Calculated properties

A surface Ir atom (bonded to H and 9 Ir, and to P of the adsorbate; 1.1 Å below the adsorbate-free surface's top heavy atom) beside reacted PH3 (split into HP (on Ir and O), OH (with O from the slab, with no bond to the surface) and H (on Ir)) on 0.25 ML O(fcc)/Ir(111)-(2×2) (adsorbed at an areal density of 0.98/nm²) was studied in r2SCAN+rVV10 (remark: other products may be lower), where its bonded Ir–H distance equals 1.72 Å, its Ir-Ir bond length (min) equals 2.69 Å, its longest Ir–Ir bond equals 2.83 Å and its iridium–phosphorus bond distance to the adsorbate equals 2.26 Å.